{"compound": "SrO2 (strontium dioxide)", "space_group": "P63/mmc", "system": "(10-11) slab", "method": "r2SCAN", "remark": "perhaps lowered by a distortion", "surface energy per unit area [J/m²]": 0.54}
{"compound": "Na3Fe2IrAs3 (001)", "space_group": "Pmmn", "method": "r2SCAN", "surface energy per unit area [J/m²]": 0.26}
{"compound": "InRhF6 (2-1-13)", "space_group": "R-3", "method": "r2SCAN", "surface energy per unit area [J/m²]": 0.97}
{"compound": "Cu2P (111)", "space_group": "Fm-3m", "method": "r²SCAN+rVV10", "surface energy per unit area [J/m²]": 1.03}
{"compound": "VSi6C6HS2 (0001)", "space_group": "P3m1", "method": "r2SCAN", "surface energy per unit area [J/m²]": 0.14}
{"compound": "Ti4CrFeC4H2 (112)", "space_group": "P4mm", "method": "PBEsol", "surface energy per unit area [J/m²]": 2.27}
{"compound": "Li11Ni13O32 (02-21)", "space_group": "R32", "method": "r2SCAN", "surface energy per unit area [J/m²]": 1.45}
{"compound": "MnCoAl2 (301)", "space_group": "I4/mmm", "method": "r2SCAN", "surface energy per unit area [J/m²]": 1.98}
{"compound": "NiSO4 (nickelous sulfate)", "space_group": "Cmcm", "system": "(011) slab", "method": "r²SCAN+U", "surface energy per unit area [J/m²]": 0.66}
{"compound": "Li2Mn2GaTe5 (201)", "space_group": "C2", "method": "r2SCAN", "surface energy per unit area [J/m²]": 0.35}
{"compound": "CsK2LiGe2Si2", "space_group": "Pnma", "system": "(011) surface", "method": "r2SCAN", "remark": "perhaps lowered by a distortion", "surface energy per unit area [J/m²]": 0.33}
{"compound": "K2TlBi2F10 (001)", "space_group": "P4/mbm", "method": "r2SCAN", "surface energy per unit area [J/m²]": 0.15}